Calculated properties

LaSc7 (#187) was studied in PBEsol, where its enthalpy of formation equals 0.0 eV per atom.